First-principles data

We ran r2SCAN+rVV10 shifted to the HSE06 gap on monoclinic C3H5CuN4S (space group P21/c) and found that its refractive index at 589 nm (at 33° from a) is 1.78, its refractive index at 589 nm (at 16° from c) is 2.01 and its refractive index at 589 nm (along b) is 2.01.

When orthorhombic Ca3Pd4Zn4 (space group Immm) is calculated with r2SCAN meta-GGA, the states at the Fermi level per eV per atom of its element (Ca 3d) is 0.33, the states at the Fermi level per eV per atom of its element (Pd 4d) is 0.14 and the states at the Fermi level per eV per atom of its element (Zn 3d) is 0.007.

When orthorhombic MgAg3Au (space group Cmcm) is calculated with r2SCAN meta-GGA, the mean interband ε2 from 800 to 2500 nm is 40.

When tetragonal Sr2MgOsO6 (space group I4/m) is calculated with r2SCAN meta-GGA, the sizes of spin moments (with spin-orbit coupling, Os) is 0.85 μB and the net spin moment (with spin-orbit coupling) is 1.91 μB per formula unit.

We ran r2SCAN+rVV10 on orthorhombic CaAl2Se4 (space group Cccm) and found that its distance to the next valence band is 0.00 eV.

We ran r2SCAN+rVV10 on Ba2ZnBiP (space group P21/m) and found that its elastic constant (C11) is 44.9 GPa, its elastic constant (C12) is 17.2 GPa, its elastic constant (C13) is 21.4 GPa, its elastic constant (C22) is 78.6 GPa, its elastic constant (C23) is 22.5 GPa and its elastic constant (C33) is 53.0 GPa.

We ran r2SCAN+rVV10 shifted to the HSE06 gap on monoclinic CsBiP2S6 (space group P21) and found that its onset of direct absorption at 1 per μm is 3.32 eV, its theoretical onset above band gap is 0.07 eV, its onset of direct absorption at 10 per μm is 3.47 eV, its direct absorption at 589 nm is 0.00 per μm and its efficiency of an ideal solar cell 0.5 μm thick by direct absorption is 2.2 %.

When orthorhombic Ba4Ga3Ge (space group Pmm2) is calculated with r2SCAN meta-GGA, the net moment is 0.00 μB per atom.